First-principles data

According to HSE06, V_O+H near the SiO₂/Si₀.₇₅Ge₀.₂₅(001) interface, with the Si₀.₇₅Ge₀.₂₅ strained to Si (within Si₀.₇₅Ge₀.₂₅, 0.3 Å from interface no. 1) (remark: one site in one model; not checked against measurements) has a binding energy of H relative to an interstitial H 8.3 Å into the Si₀.₇₅Ge₀.₂₅, E_F at the VBM of Si₀.₇₅Ge₀.₂₅ (positive = bound) of 1.08 eV, a binding energy (bound if positive) versus interstitial H at a depth of 8.3 Å in Si₀.₇₅Ge₀.₂₅, Fermi energy at mid-gap of Si₀.₇₅Ge₀.₂₅ of 1.08 eV and a ΔE_b (positive if bound) with respect to H_i 8.3 Å deep in the Si₀.₇₅Ge₀.₂₅, E_F = E_CBM(Si₀.₇₅Ge₀.₂₅) of 0.77 eV.